Calculated properties

Experimentally, MnNiO3 (R-3) has an ordered moment of 2.2 μB (for Mn, neutron diffraction). At the r2SCAN+rVV10 level, ilmenite-type MnNiO3 (R-3) shows a largest spin moment on one atom of 2.423 μB. At the DFT (r2SCAN) level, N_O in MnO (R-3m, no. 166) (1 in 14) shows a lattice constant a of 3.140 Å, a lattice constant c of 7.467 Å, a mean distance from the doped site to its 6 nearest neighbours of 2.127 Å and a change in volume per atom of -1.215 %. At the DFT (LDA) level, Mg_Cu in CaCuP (P6_3/mmc, no. 194) (1 in 8) shows a density of states within about 0.4 eV of the Fermi level of 0.316 states/eV per atom. According to DFT (r2SCAN), Mo3Al8 (C2/m) has a density of states within about 0.4 eV of the Fermi level of 0.164 states/eV per atom. At the DFT (r2SCAN) level, K2Zn6O7 (P42/mnm) shows a lattice constant a of 10.85 Å, a lattice constant c of 3.326 Å, a density of 4.944 g/cm³, a mean distance to the nearest neighbour of 2.039 Å and a shortest distance between two atoms of 1.867 Å. At the DFT (PBEsol) level, neutral Te_Se (site 2 of 2) in Cd4SSe2Te (Pm, no. 6) (under -1% of biaxial strain in the (001) plane (on the ordered crystal's own axes), 32-atom cell, from the pure elements) shows a defect formation energy of 0.52 eV. At the DFT (PBEsol) level, the (101) face of Hf2Ge (I4/mcm, no. 140) (6.2 Å film) shows a mean distance to the nearest neighbour of 2.731 Å, a distance between the film's outermost nuclei of 4.524 Å and a shortest distance between two atoms of 2.687 Å. According to LAK, SnGeSi2O8 (P1, no. 1) (remark: doubtful: it includes the strain energy of another functional's geometry) has an energy of formation of -2.36 eV/atom.